Simulation summary

[r2SCAN+rVV10] C20H24F6N6O2Si (P-1): 44 component of the elastic stiffness tensor in Voigt notation = 9.2 GPa, 55 component of the elastic stiffness tensor in Voigt notation = 4.3 GPa, 66 component of the elastic stiffness tensor in Voigt notation = 3.5 GPa, 14 component of the elastic stiffness tensor in Voigt notation = -0.1 GPa, 15 component of the elastic stiffness tensor in Voigt notation = -0.6 GPa, 16 component of the elastic stiffness tensor in Voigt notation = 0.3 GPa
[r2SCAN meta-GGA] Ge₂Ni₃SiTi₃ (P6̄2m): 11 component of the elastic stiffness tensor in Voigt notation = 282 GPa, 12 component of the elastic stiffness tensor in Voigt notation = 118 GPa, 13 component of the elastic stiffness tensor in Voigt notation = 130 GPa, 33 component of the elastic stiffness tensor in Voigt notation = 276 GPa, 44 component of the elastic stiffness tensor in Voigt notation = 122 GPa
[r2SCAN+rVV10] C₁₄H₁₂CdN₄O₅S₂ (C2/c): 46 component of the elastic stiffness tensor in Voigt notation = -5.8 GPa
[r2SCAN meta-GGA] In2SnMoO8 (Cmmm): 11 component of the elastic stiffness tensor in Voigt notation = 445 GPa, 12 component of the elastic stiffness tensor in Voigt notation = 35.9 GPa, 13 component of the elastic stiffness tensor in Voigt notation = 158 GPa, 22 component of the elastic stiffness tensor in Voigt notation = 279 GPa, 23 component of the elastic stiffness tensor in Voigt notation = 117 GPa, 33 component of the elastic stiffness tensor in Voigt notation = 392 GPa
[r2SCAN+U] Au₂NiO₄Pd (C2/m): 46 component of the elastic stiffness tensor in Voigt notation = -1.3 GPa
[r2SCAN meta-GGA] Ca₂MgZn (Cmcm): 44 component of the elastic stiffness tensor in Voigt notation = 15.3 GPa, 55 component of the elastic stiffness tensor in Voigt notation = 6.6 GPa, 66 component of the elastic stiffness tensor in Voigt notation = 9.9 GPa
[r2SCAN meta-GGA] Ba3YTi2O9 (P-3m1): 11 component of the elastic stiffness tensor in Voigt notation = 244 GPa, 12 component of the elastic stiffness tensor in Voigt notation = 90.0 GPa, 13 component of the elastic stiffness tensor in Voigt notation = 82.2 GPa, 33 component of the elastic stiffness tensor in Voigt notation = 219 GPa, 44 component of the elastic stiffness tensor in Voigt notation = 70.9 GPa, 14 component of the elastic stiffness tensor in Voigt notation = -2.0 GPa
[r2SCAN+rVV10] As₃La₆P₂S (C2/m): 44 component of the elastic stiffness tensor in Voigt notation = 73.0 GPa, 55 component of the elastic stiffness tensor in Voigt notation = 39.2 GPa, 66 component of the elastic stiffness tensor in Voigt notation = 35.7 GPa, 15 component of the elastic stiffness tensor in Voigt notation = 17.6 GPa, 25 component of the elastic stiffness tensor in Voigt notation = -9.2 GPa, 35 component of the elastic stiffness tensor in Voigt notation = -7.5 GPa
[r2SCAN meta-GGA] SrFe2Ge2 (C2/m): 11 component of the elastic stiffness tensor in Voigt notation = 117 GPa, 12 component of the elastic stiffness tensor in Voigt notation = 38.9 GPa, 13 component of the elastic stiffness tensor in Voigt notation = 36.2 GPa, 22 component of the elastic stiffness tensor in Voigt notation = 140 GPa, 23 component of the elastic stiffness tensor in Voigt notation = 35.9 GPa, 33 component of the elastic stiffness tensor in Voigt notation = 134 GPa
[r2SCAN meta-GGA] Ta3VB8 (P6/mmm): 11 component of the elastic stiffness tensor in Voigt notation = 639 GPa, 12 component of the elastic stiffness tensor in Voigt notation = 123 GPa, 13 component of the elastic stiffness tensor in Voigt notation = 178 GPa, 33 component of the elastic stiffness tensor in Voigt notation = 406 GPa, 44 component of the elastic stiffness tensor in Voigt notation = 226 GPa
[r2SCAN+rVV10] Ba₃BrInSe₄ (I4/mcm): 11 component of the elastic stiffness tensor in Voigt notation = 58.7 GPa, 12 component of the elastic stiffness tensor in Voigt notation = 22.5 GPa, 13 component of the elastic stiffness tensor in Voigt notation = 26.9 GPa, 33 component of the elastic stiffness tensor in Voigt notation = 70.6 GPa, 44 component of the elastic stiffness tensor in Voigt notation = 25.0 GPa, 66 component of the elastic stiffness tensor in Voigt notation = 23.1 GPa
[r2SCAN meta-GGA] Mo₅W₄ (I4/mmm): 11 component of the elastic stiffness tensor in Voigt notation = 522 GPa, 12 component of the elastic stiffness tensor in Voigt notation = 181 GPa, 13 component of the elastic stiffness tensor in Voigt notation = 181 GPa, 33 component of the elastic stiffness tensor in Voigt notation = 523 GPa, 44 component of the elastic stiffness tensor in Voigt notation = 126 GPa, 66 component of the elastic stiffness tensor in Voigt notation = 127 GPa
[r2SCAN+U+rVV10] K₄MnRu₄(CO₃)₈·8H₂O (P1̄): 44 component of the elastic stiffness tensor in Voigt notation = 25.7 GPa, 55 component of the elastic stiffness tensor in Voigt notation = 10.9 GPa, 66 component of the elastic stiffness tensor in Voigt notation = 10.5 GPa, 14 component of the elastic stiffness tensor in Voigt notation = 0.0 GPa, 15 component of the elastic stiffness tensor in Voigt notation = 0.4 GPa, 16 component of the elastic stiffness tensor in Voigt notation = 6.5 GPa
[r2SCAN meta-GGA] Ba₃Pd₂Sr₂ (C2/m): 11 component of the elastic stiffness tensor in Voigt notation = 25.3 GPa, 12 component of the elastic stiffness tensor in Voigt notation = 10.6 GPa, 13 component of the elastic stiffness tensor in Voigt notation = 6.0 GPa, 22 component of the elastic stiffness tensor in Voigt notation = 39.5 GPa, 23 component of the elastic stiffness tensor in Voigt notation = 11.4 GPa, 33 component of the elastic stiffness tensor in Voigt notation = 24.9 GPa
[r2SCAN meta-GGA] Ge₂Mn₂Pr (I4/mmm): 11 component of the elastic stiffness tensor in Voigt notation = 160 GPa, 12 component of the elastic stiffness tensor in Voigt notation = 40.1 GPa, 13 component of the elastic stiffness tensor in Voigt notation = 48.6 GPa, 33 component of the elastic stiffness tensor in Voigt notation = 140 GPa, 44 component of the elastic stiffness tensor in Voigt notation = 59.2 GPa, 66 component of the elastic stiffness tensor in Voigt notation = 54.7 GPa
[r2SCAN meta-GGA] MgZr2Al (P4/mmm): 11 component of the elastic stiffness tensor in Voigt notation = 112 GPa, 12 component of the elastic stiffness tensor in Voigt notation = 87.1 GPa, 13 component of the elastic stiffness tensor in Voigt notation = 46.7 GPa, 33 component of the elastic stiffness tensor in Voigt notation = 147 GPa, 44 component of the elastic stiffness tensor in Voigt notation = 66.6 GPa, 66 component of the elastic stiffness tensor in Voigt notation = 31.7 GPa